Computed values

crystal & space group & functional & magnetic moment per atom [μB per atom] \\
\hline
orthorhombic KF$_{3}$ & #58 & r²SCAN & 0.00 \\